First-principles data

r2SCAN gives a Ga atom (bonded to 4 O; 3.79 Å from the defect) at interstitial H (charge -1; as a hydroxyl; nearest metals Ga at 2.6 Å, In at 2.9 Å, In at 3.0 Å, Ga at 3.8 Å and Zn at 3.8 Å) in a-InGaZnO4 (low density, 4.75 g/cc) (remark: such values missed their lab check; a learned potential made the glass; metals trap two of the electrons, and in HSE06 such forms are almost never as stable as charge +1) a quadrupole coupling C_Q of ⁷¹Ga of 20.5 MHz and a field-gradient asymmetry η of 0.33.